When Ti-site Mo in antiferrodistortive STO (charge -1, spin 3/2, about C4h symmetry, nucleus: Mo with 6 O at 2.02 Å, part of the defect and with the most spin) is calculated with PBEsol on HSE06 geometries (remark: not checked against measurements; some of the distortion may be the host's own), the eQV_zz/h for ⁹⁵Mo is -0.04 MHz.

We ran r²SCAN on HSE06 geometries on Mo on C's site in C [Fd-3m] (charge -1, spin 1/2, about D2d symmetry, nucleus: Mo with 12 C at 1.86 to 2.59 Å, part of the defect and with the most spin) (remark: not checked against measurements) and found that its eQV_zz/h for ⁹⁵Mo is -4.59 MHz.